Calculated properties

WSSe in P-6m2, biaxial ε_∥ = +2%, (0001) plane / SevenNet-l3i5+D3(BJ) (machine-learned potential) / E(ε) − E(0): 11.34 meV per atom / direction-averaged in-plane stress σ_ip (positive for tension): 4.834 GPa
In8N7As in Cm / PET-MAD-S 1.6 (machine-learned potential) / B_0: 120 GPa
AuCu5Sn4Bi2 in Cm, -1.5% biaxial strain in the (001) plane / DFT-r2SCAN / volume per atom: 20.0 Å³ per atom
aluminum indium gallium oxide (Al2InGaO6) in R3, pressure: 4 GPa / DFT-PBEsol / calculated minimum vertical band gap: 3.500 eV